Simulation summary

compound, system, method, remark, result
amorphous In-Ga-Zn oxide (In:Ga:Zn = 2:1:3), "Zn atom (bonded to 4 O at 1.92 to 2.06 Å), defect-free, quenched sample 4", HSE06 on r2SCAN geometries, such values missed their lab check; a learned potential made the glass, quadrupole coupling C_Q of ⁶⁷Zn 13.1 MHz
amorphous phase of In-Ga-Zn-O with 1:3:6 cation stoichiometry, "Zn atom (bonded to 4 O; 3.96 Å from the defect) at an O vacancy holding two H (charge 0; as two H on metals; the missing O was bonded to 2 Ga and 1 Zn; nearest metals Ga at 1.8 Å, Ga at 1.9 Å, Zn at 2.5 Å, Ga at 2.6 Å and Zn at 3.2 Å)", HSE06 on r2SCAN geometries, such values missed their lab check; a learned potential made the glass, quadrupole coupling C_Q of ⁶⁷Zn -36.8 MHz
amorphous Ga-Zn oxide (Ga:Zn = 1:5), "Zn atom (bonded to 3 O; to 4 O without the defect; 3.60 Å from the defect) at an O vacancy (charge +2; the missing O was bonded to 1 Ga and 3 Zn; nearest metals Zn at 2.0 Å, Zn at 2.4 Å, Zn at 2.6 Å, Ga at 2.6 Å and Zn at 3.0 Å)", HSE06 on r2SCAN geometries, such values missed their lab check; a learned potential made the glass, quadrupole coupling C_Q of ⁶⁷Zn 49.0 MHz
amorphous ternary oxide containing indium and zinc in a mole ratio of 1 to 5, "Zn atom (bonded to 4 O; 2.50 Å from the defect) at an O vacancy holding two H (charge +2; as one H on metal and a hydroxyl; the missing O was bonded to 2 In and 2 Zn; nearest metals Zn at 1.8 Å, In at 2.4 Å, In at 2.4 Å, Zn at 2.8 Å and Zn at 3.6 Å)", LAK on r2SCAN geometries, "such values missed their lab check; a learned potential made the glass; the sign means little, as η is near 1", quadrupole coupling C_Q of ⁶⁷Zn -20.5 MHz
amorphous ternary oxide containing gallium and zinc in a mole ratio of 2 to 1, "Zn atom (bonded to 4 O; 3.42 Å from the defect) at interstitial H (charge -1; as a hydroxyl; nearest metals Ga at 2.4 Å, Ga at 2.5 Å, Ga at 2.6 Å, Ga at 2.8 Å and Zn at 3.0 Å)", HSE06 on r2SCAN geometries, such values missed their lab check; a learned potential made the glass; metals trap two of the electrons; includes a lasting rearrangement of the glass, quadrupole coupling C_Q of ⁶⁷Zn 24.6 MHz
amorphous ternary oxide containing indium and zinc in a mole ratio of 1 to 2, "Zn atom (bonded to 4 O; 2.90 Å from the defect) at interstitial H (charge -1; as a hydroxyl; nearest metals Zn at 2.2 Å, In at 2.5 Å, Zn at 2.5 Å, Zn at 2.6 Å and Zn at 2.7 Å)", HSE06 on r2SCAN geometries, "such values missed their lab check; a learned potential made the glass; it may ionize in a larger cell; metals trap two of the electrons, and in HSE06 such forms are almost never as stable as charge +1; includes a lasting rearrangement of the glass", quadrupole coupling C_Q of ⁶⁷Zn -14.0 MHz
amorphous ternary oxide containing gallium and zinc in a mole ratio of 1 to 1, "Zn atom (bonded to 4 O at 1.95 to 2.13 Å), sample 6, generated by quenching, no defect introduced", DFT-r2SCAN, such values missed their lab check; a learned potential made the glass, quadrupole coupling C_Q of ⁶⁷Zn 18.5 MHz; field-gradient asymmetry η 0.33
amorphous ternary oxide containing gallium and zinc in a mole ratio of 1 to 2, "Zn atom (bonded to 5 O; to 4 O without the defect; 2.71 Å from the defect) at interstitial H (charge +1; as a hydroxyl; nearest metals Ga at 2.4 Å, Zn at 2.5 Å, Zn at 2.5 Å, Zn at 2.7 Å and Zn at 2.7 Å)", LAK on r2SCAN geometries, "such values missed their lab check; a learned potential made the glass; includes a lasting rearrangement of the glass; the sign means little, as η is near 1", quadrupole coupling C_Q of ⁶⁷Zn -12.1 MHz
amorphous phase of In-Ga-Zn-O with 1:2:1 cation stoichiometry, "Zn atom (bonded to 3 O and 1 H; to 4 O without the defect; 1.73 Å from the defect) at an O vacancy holding one H (charge -1; as H on metal; the missing O was bonded to 1 In and 2 Zn; nearest metals Zn at 1.7 Å, Zn at 1.9 Å, In at 2.3 Å, Ga at 3.3 Å and Ga at 3.7 Å)", HSE06 on r2SCAN geometries, "such values missed their lab check; a learned potential made the glass; metals trap two of the electrons, and in HSE06 such forms are almost never as stable as charge +1", quadrupole coupling C_Q of ⁶⁷Zn 17.7 MHz
amorphous phase of In-Ga-Zn-O with 3:1:1 cation stoichiometry, "Zn atom (bonded to 6 O; 3.62 Å from the defect) at an O vacancy (charge 0; the missing O was bonded to 2 In and 2 Zn; nearest metals Zn at 1.4 Å, Zn at 1.5 Å, In at 2.4 Å, In at 2.6 Å and Zn at 3.6 Å)", LAK on r2SCAN geometries, "such values missed their lab check; a learned potential made the glass; the sign means little, as η is near 1", quadrupole coupling C_Q of ⁶⁷Zn 16.7 MHz
amorphous In-Ga-Zn oxide (In:Ga:Zn = 1:4:1), "Zn atom (bonded to 4 O and 1 H; to 5 O without the defect; 1.97 Å from the defect) at an O vacancy holding one H (charge -1; as H on metal; the missing O was bonded to 1 In, 1 Ga and 2 Zn; nearest metals Zn at 1.9 Å, Zn at 2.0 Å, Ga at 2.2 Å, In at 2.2 Å and Ga at 3.4 Å)", DFT-r2SCAN, "such values missed their lab check; a learned potential made the glass; metals trap two of the electrons, and in HSE06 such forms are almost never as stable as charge +1; includes a lasting rearrangement of the glass", quadrupole coupling C_Q of ⁶⁷Zn 16.9 MHz; field-gradient asymmetry η 0.60
amorphous ternary oxide containing indium and zinc in a mole ratio of 1 to 3, "Zn atom (bonded to 4 O; 3.23 Å from the defect) at interstitial H (charge +1; as a hydroxyl; nearest metals Zn at 2.3 Å, Zn at 2.4 Å, In at 2.7 Å, Zn at 2.9 Å and Zn at 3.2 Å)", HSE06 on r2SCAN geometries, such values missed their lab check; a learned potential made the glass; includes a lasting rearrangement of the glass, quadrupole coupling C_Q of ⁶⁷Zn -15.8 MHz